Calculated properties

Calculations on Cu2GeSe2S (Cc) with hybrid DFT (HSE06) yield a theoretical least direct gap of 0.65 eV.
Calculations on Ca16N8BrF7 (P-1) with hybrid DFT (HSE06) yield a density of 3.08 g/cm³ and an energy above competing phases of 35 meV/atom.
With G0W0 from r2SCAN, we obtain for zinc-blende AlAs (F-43m) (start: r²SCAN, carriers: holes) a hole mass by G0W0, in the lightest direction of 0.58 mₑ, a hole mass by G0W0, in the heaviest direction of 0.58 mₑ, an assured density-of-states mass of the holes by G0W0 of 0.99 mₑ, a complexity factor of the holes by G0W0 of 2.2 and an assured complexity factor of the holes by G0W0 of 2.2.
Calculations on the kesterite-type copper zinc tin sulfide (123) surface with DFT (r2SCAN) (remark: may be polar) yield a surface energy of 0.6 J/m2.
With DFT (r2SCAN), we obtain for the Al2CoFe4 (0001) surface (R-3m) a surface energy of 2.2 J/m2.
Calculations on Pd2Sb (Cmc21) with DFT (PBEsol) yield a shear modulus of 46 GPa and a Young's modulus of 125 GPa.
With r2SCAN+rVV10, we obtain for the MgCu2SiSe4 (110) surface (Pmn21) a surface energy of 0.4 J/m2.
Calculations on half-Heusler BiPtCe with DFT (r2SCAN) yield a net moment of 0.0 μB/atom.
With r2SCAN+U, we obtain for Cr4RhSn3(PO4)8 (Cm) a theoretical band gap of 0.0 eV.
Calculations on Ga3Mn2 (Cmmm) with DFT (r2SCAN) yield a density of 7.20 g/cm³, an energy above competing phases of 36 meV/atom, a cohesive energy of 3.16 eV/atom and a states at Fermi level of 0.38 per eV per atom.
Calculations on the SnPdCa (210) surface (Pnma) with DFT (r2SCAN) yield a work function of 3.5 eV.
With r2SCAN for the defects, against the other code's G0W0 band edges, we obtain for ErBi2O4Cl (P4/mmm) a p-type doping limit above G0W0's valence-band top of 1.45 eV and a n-type doping limit below G0W0's conduction-band bottom of -0.77 eV.